Relaxed structures from a DFT study of interstitial Si near the interface of Si4O5N2 on Si(001)

They can include metastable forms and reference structures, such as a clean host or a free molecule. Learned potentials proposed many of the starting structures, and made any amorphous part.

A periodic cell (H12N44O108Si309, charge -2), relaxed in HSE06:
473
Lattice="11.5491 11.5491 0 -11.5491 11.5491 0 -0.5436 -0.5228 28.8671" pbc="T T T"
O -0.647 18.844 0.15
O -0.634 7.294 0.158
O -8.251 11.315 0.35
O 3.296 11.315 0.349
O -11.16 11.351 0.322
O 0.386 11.353 0.346
Si 10.297 11.417 0.511
Si -2.249 3.831 0.575
O 5.151 6.034 0.614
Si -6.61 11.246 0.641
Si 4.938 11.248 0.636
Si -1.254 11.392 0.565
Si -2.257 15.378 0.579
O 5.146 17.579 0.618
Si 2.186 3.575 0.671
Si -6.978 7.539 0.68
Si 4.57 7.541 0.676
Si 2.209 15.126 0.699
Si -6.373 14.848 0.839
Si 5.186 14.843 0.838
Si -2.073 7.446 1.002
Si 2.273 7.585 1.048
Si -2.083 18.997 0.997
Si -9.709 11.352 1.139
Si 2.274 19.134 1.051
Si 1.843 11.353 1.151
O -5.983 8.078 1.849
O 5.569 8.082 1.84
Si -1.983 13.333 1.835
Si 9.567 13.335 1.824
Si -1.989 9.56 2.005
Si 9.555 9.576 1.97
Si 1.793 5.526 2.052
Si -6.065 13.012 2.135
Si 5.485 13.009 2.137
Si -6.078 16.793 2.056
Si 5.47 16.789 2.058
Si 1.805 17.079 2.067
Si -2.169 5.514 2.227
Si -9.708 13.381 2.241
Si -2.167 17.065 2.226
Si -6.012 9.664 2.305
Si 5.537 9.666 2.299
Si 1.851 13.379 2.258
Si 1.819 9.423 2.404
Si 1.817 20.976 2.401
Si -3.964 13.27 3.268
Si 7.586 13.267 3.265
Si -0.19 1.857 3.42
Si -4.152 5.603 3.425
Si -0.15 5.556 3.441
Si -3.932 9.648 3.411
Si 7.621 9.651 3.397
Si -0.188 13.406 3.428
Si -0.149 17.105 3.441
Si -4.15 17.152 3.425
Si 3.653 5.561 3.522
Si -0.202 9.446 3.546
Si 3.66 17.112 3.534
Si -0.212 21.002 3.526
Si -7.847 13.273 3.636
Si 3.71 13.268 3.648
Si -7.856 9.566 3.753
Si 3.696 9.562 3.753
Si -4.044 7.605 4.716
Si 7.507 7.609 4.711
Si -4.044 15.195 4.738
Si 7.504 15.194 4.736
Si -0.187 7.489 4.831
Si -0.175 11.446 4.799
Si 11.368 11.448 4.79
Si -3.957 11.488 4.825
Si 7.59 11.483 4.822
Si -0.191 19.045 4.821
Si -0.167 3.699 4.867
Si 3.708 7.511 4.886
Si -7.84 15.232 4.923
Si -0.169 15.249 4.869
Si 3.709 15.23 4.928
Si 3.708 19.066 4.889
Si 3.654 11.443 5.065
Si -7.897 11.451 5.06
Si -2.136 7.528 6.146
Si -2.137 19.078 6.143
Si -2.13 3.695 6.164
Si 1.755 3.681 6.237
Si 1.746 7.528 6.193
Si -5.898 7.556 6.193
Si 5.652 7.553 6.191
Si -5.878 11.433 6.223
Si -2.063 11.444 6.2
Si 5.671 11.422 6.229
Si 9.483 11.442 6.195
Si -5.892 15.219 6.217
Si -2.131 15.244 6.169
Si 1.751 15.226 6.237
Si 5.657 15.217 6.218
Si 1.74 19.081 6.189
Si -9.874 11.437 6.254
Si 1.681 11.431 6.264
Si -5.89 5.622 7.55
Si -2.122 5.621 7.542
Si -5.91 9.489 7.546
Si -2.092 9.478 7.512
Si 1.73 9.467 7.54
Si 9.453 9.477 7.511
Si -2.124 17.173 7.543
Si 1.719 21.025 7.53
Si 1.737 1.782 7.613
Si 1.757 5.624 7.577
Si 5.636 9.478 7.557
Si -5.905 13.32 7.599
Si -2.084 13.341 7.58
Si 1.731 13.329 7.616
Si 5.639 13.314 7.595
Si 9.462 13.34 7.571
Si -5.883 17.171 7.552
Si 1.75 17.172 7.57
Si -7.881 9.507 8.847
Si -4.006 5.624 8.945
Si -0.184 5.629 8.92
Si 3.713 5.629 8.903
Si -3.995 9.491 8.91
Si -0.173 9.481 8.897
Si 3.672 9.487 8.876
Si 7.554 9.482 8.918
Si -7.853 13.311 8.918
Si 3.691 13.305 8.914
Si 7.548 13.304 8.944
Si -0.186 17.176 8.918
Si 3.705 17.176 8.897
Si -0.181 21.033 8.897
Si -0.175 1.779 8.952
Si -3.998 13.309 8.954
Si -0.174 13.329 8.965
Si -4.004 17.176 8.955
Si -7.873 7.6 10.206
Si -4.016 3.678 10.274
Si -0.162 3.694 10.287
Si -4.002 7.576 10.269
Si -0.159 7.583 10.262
Si 3.698 7.578 10.251
Si 7.555 7.576 10.291
Si -11.711 11.389 10.301
Si -7.868 11.387 10.267
Si -4.007 11.387 10.323
Si -0.159 11.379 10.305
Si 3.673 11.384 10.272
Si 7.538 11.387 10.32
Si -7.849 15.237 10.257
Si -4.004 15.233 10.287
Si 3.693 15.229 10.252
Si -0.159 15.25 10.295
Si -0.167 19.132 10.257
Si -2.096 3.645 11.608
Si 1.782 3.658 11.627
Si 1.777 7.547 11.623
Si -2.07 7.615 11.617
Si 5.613 7.641 11.628
Si -5.967 7.656 11.566
Si -5.939 15.248 11.624
Si -2.085 15.21 11.628
Si 1.79 15.226 11.632
Si 5.606 15.231 11.619
Si -2.063 19.137 11.637
Si 1.774 19.116 11.597
Si -9.767 11.389 11.662
Si -5.973 11.376 11.654
Si -2.069 11.371 11.677
Si 1.782 11.381 11.674
Si 5.573 11.393 11.651
Si 9.474 11.391 11.677
Si -2.038 5.618 12.823
Si -5.985 5.699 12.816
Si 1.784 5.588 12.947
Si 5.619 5.683 12.892
Si -1.98 17.165 12.882
Si 1.788 17.18 12.925
Si -2.091 1.761 13.045
Si 1.833 9.442 13.038
Si -9.74 9.461 13.021
Si -5.979 13.317 12.984
Si -2.071 13.301 13.023
Si 1.752 13.311 13.044
Si 5.565 13.307 13.012
Si -5.906 9.491 13.075
Si -2.136 9.479 13.084
Si 5.616 9.532 13.097
Si 9.464 9.491 13.067
Si -9.793 13.304 13.05
Si -4.008 5.785 14.008
Si -3.936 17.307 14.102
Si -0.185 5.437 14.237
Si 3.722 5.658 14.291
Si -0.121 9.378 14.324
Si -4.05 13.28 14.297
Si -0.103 16.916 14.273
Si 3.724 17.223 14.268
Si -0.177 1.712 14.439
Si -0.166 13.215 14.428
Si -7.866 13.349 14.423
Si 7.49 13.286 14.361
Si 3.674 13.351 14.433
Si -0.12 20.979 14.368
Si -7.842 9.421 14.453
Si 3.719 9.453 14.522
Si 7.55 9.648 14.484
Si -4.04 9.721 14.528
Si -4.186 3.873 15.253
Si -4.089 15.364 15.346
Si -0.102 7.36 15.512
Si -4.009 7.588 15.505
Si -0.056 18.919 15.467
Si 7.57 7.6 15.586
Si 3.642 3.8 15.733
Si -0.204 11.227 15.741
Si -7.917 11.388 15.747
Si 3.645 15.367 15.714
Si -0.238 3.624 15.826
Si -7.789 7.46 15.836
Si -11.769 11.31 15.802
Si 3.693 11.441 15.832
Si 3.764 7.45 15.854
Si 7.596 11.553 16.032
Si -0.159 14.965 16.004
Si -4.11 11.806 16.196
Si -2.46 3.891 16.728
Si -2.073 7.115 16.726
Si -2.264 15.619 16.73
Si -5.858 15.952 16.739
Si 5.654 16.003 16.754
Si -1.977 18.833 16.756
Si -5.727 6.805 16.885
Si 5.82 6.767 16.918
Si 1.711 6.875 16.918
H 1.762 13.26 16.937
Si 1.724 18.411 16.904
Si -9.847 11.721 17.017
Si 1.682 11.765 17.029
H -9.839 13.22 17.02
Si 1.735 4.363 17.064
O -4.176 13.317 17.123
Si 1.775 15.906 17.071
Si -2.011 11.44 17.226
Si -6.198 11.377 17.323
Si 5.561 11.525 17.302
N -2.194 17.205 17.314
N -2.252 5.463 17.389
Si 9.631 11.526 17.465
O -3.231 2.79 17.755
Si -1.17 13.514 17.971
O -2.308 14.754 18.135
O 1.404 7.841 18.224
O -6.44 10.002 18.24
O 5.373 10.132 18.212
O -5.481 15.348 18.246
O 1.418 19.348 18.228
O 6.055 15.509 18.308
O -5.233 6.98 18.45
N -1.818 7.688 18.369
O -2.08 10.325 18.45
N -6.311 12.765 18.443
N 5.67 12.906 18.424
Si -4.943 13.825 18.418
N -1.713 19.294 18.438
O -1.343 1.129 18.522
O 6.271 6.956 18.49
O 9.387 10.294 18.491
O 1.974 3.698 18.56
Si 6.919 14.164 18.581
O 2.106 15.273 18.57
Si -1.854 6.067 18.916
Si -1.831 17.638 18.9
O -0.425 5.516 19.444
Si -2.188 9.012 19.367
Si -9.796 11.454 19.365
Si 1.87 11.553 19.39
O -0.438 17.005 19.447
Si 4.431 9.97 19.546
Si -2.205 20.542 19.45
O 3.424 8.697 19.559
N 3.587 11.482 19.606
Si 1.816 8.403 19.676
Si -7.243 9.875 19.66
Si 1.721 19.892 19.707
Si -4.407 7.087 19.837
O -8.223 8.593 19.751
N -8.147 11.341 19.811
Si 4.584 12.891 19.802
O -4.205 13.637 19.849
N 0.995 1.481 19.927
Si -7.195 12.777 19.879
Si -4.426 18.619 19.862
Si -0.719 1.331 20.021
Si 1.869 3.035 20.041
N -3.765 8.69 19.989
N 7.751 8.679 20.004
N -10.501 9.953 20.013
N 1.212 10.021 20.047
N -3.059 5.959 20.105
N 1.191 13.067 20.108
O 7.424 13.866 20.084
Si 2.024 14.629 20.056
N -3.05 17.529 20.083
Si -0.561 13.074 20.155
N 3.588 14.13 20.605
O 1.355 7.134 20.678
O -1.196 9.103 20.706
N -8.162 14.048 20.652
O 1.259 18.657 20.711
Si 0.432 5.744 20.802
O -6.168 9.674 20.846
O 5.394 9.737 20.823
O 7.577 11.243 20.821
O -0.9 11.626 20.814
Si 0.407 17.235 20.81
O -1.293 20.632 20.843
O -1.404 2.522 20.891
H 6.136 6.816 20.916
H -5.408 6.854 20.884
O -4.029 11.211 20.868
O 10.57 11.577 20.931
O 1.277 4.317 20.96
O 1.353 15.878 20.965
Si -4.565 9.716 21.079
Si 6.994 9.755 21.073
Si -0.112 10.258 21.12
Si -4.553 12.718 21.143
Si 7.078 12.737 21.218
O -1.232 14.129 21.211
Si -0.167 21.76 21.198
N -6.232 12.718 21.355
N 5.41 12.696 21.352
Si -2.544 5.665 21.707
Si -2.562 17.22 21.693
N -0.814 5.907 22.022
N -0.832 17.398 22.029
H 2.96 12.086 22.089
Si -7.689 13.182 22.144
Si 3.935 13.176 22.082
O -2.911 4.172 22.207
H -8.64 12.075 22.207
O -3.008 15.756 22.212
Si -2.289 2.69 22.257
O -3.629 13.278 22.341
O 8.011 13.218 22.444
Si -2.363 14.285 22.356
O -3.459 18.276 22.541
O -3.483 6.668 22.565
O -4.258 9.231 22.608
O 7.284 9.283 22.61
O 0.499 10.406 22.637
O -11.022 10.4 22.669
Si -4.352 7.789 23.319
Si 7.209 7.827 23.31
O -5.938 7.403 23.38
O 5.624 7.432 23.372
O -1.386 2.458 23.572
H 1.253 4.762 23.71
Si -0.61 6.176 23.712
O -7.6 13.629 23.712
O 3.983 13.602 23.66
H 1.285 16.349 23.703
Si -0.621 17.711 23.709
O -1.652 14.071 23.779
O -0.77 7.754 24.09
Si 0.952 10.927 24.124
O -0.772 19.3 24.061
Si -10.559 10.9 24.166
N 0.838 5.467 24.302
O 3.218 8.104 24.332
H -4.501 15.953 24.333
N 0.824 17.007 24.314
H -4.482 4.377 24.353
O -8.34 8.074 24.352
O -9.063 11.506 24.412
O 2.445 11.552 24.36
O -1.916 5.545 24.457
O -1.928 17.102 24.466
O 0.027 0.553 24.636
O -0.047 12.121 24.556
Si -6.86 7.502 24.702
Si 4.694 7.519 24.69
Si -1.082 1.673 24.947
N -3.75 7.74 24.925
Si 3.561 12.605 24.912
N -3.744 19.307 24.92
Si -7.984 12.601 24.953
Si -1.127 13.219 25.025
N 0.859 9.514 25.1
N 0.863 21.031 25.117
N -4.443 4.947 25.185
N -4.459 16.512 25.172
Si -3.176 6.092 25.317
Si -3.19 17.651 25.315
Si -0.661 20.303 25.334
O -6.95 6.023 25.398
O 4.59 6.038 25.379
Si -0.652 8.766 25.353
O 9.77 9.911 25.45
O -6.661 11.811 25.448
O 4.866 11.793 25.43
Si -9.374 8.494 25.549
Si 2.176 8.521 25.523
O -1.785 9.905 25.481
O 9.192 12.47 25.608
N -6.198 8.616 25.834
N 5.354 8.623 25.833
O -2.338 12.455 25.774
O -0.565 2.777 25.996
Si 1.335 5.558 25.952
Si -4.518 8.825 26.041
Si 7.035 8.836 26.04
N 7.251 10.558 26.037
O -0.49 14.285 26.043
Si 1.323 17.093 25.963
N -4.299 10.547 26.054
O 3.034 13.52 26.138
Si -5.814 5.145 26.184
O 1.789 7.091 26.19
O -8.525 13.508 26.177
Si -5.828 16.705 26.174
O 1.788 18.619 26.22
Si -2.67 10.979 26.325
Si 8.884 11.017 26.254
O 2.466 4.484 26.39
O 2.458 16.024 26.404
O 2.935 9.383 26.648
O -0.652 7.924 26.729
O -8.614 9.364 26.666
Si -5.643 11.462 26.675
Si 5.896 11.462 26.656
O -0.676 19.456 26.705
N -6.464 15.237 26.809
N 5.089 15.23 26.812
N -2.677 6.175 26.938
N -2.698 17.719 26.939
N -0.005 5.261 26.999
Si -8.159 14.858 27.031
Si 3.394 14.85 27.025
N -0.018 16.8 27.008
Si -7.12 9.095 27.187
Si 4.423 9.101 27.181
O -5.102 12.845 27.323
O 6.441 12.845 27.298
Si -0.406 3.625 27.354
O -5.246 6.022 27.437
Si -1.089 6.522 27.422
Si -0.4 15.165 27.382
O -5.265 17.589 27.425
Si -1.108 18.061 27.416
O -4.118 8.375 27.555
O 7.434 8.386 27.554
O 9.219 11.015 27.846
Si -3.918 6.799 27.949
N -6.473 10.529 27.897
N 5.075 10.533 27.89
O -2.367 10.914 27.915
Si -5.495 14.305 27.943
Si 6.062 14.298 27.939
Si -3.933 18.353 27.947
O 0.709 2.858 28.221
O -7.196 7.89 28.242
O 4.335 7.897 28.236
O -1.671 3.61 28.324
O 0.698 14.417 28.281
O -1.695 15.143 28.31
O -4.121 3.407 28.492
O -4.139 14.97 28.513
H 1.22 7.289 28.553
H 1.211 18.83 28.559
N -8.373 14.567 28.746
N 3.184 14.551 28.741
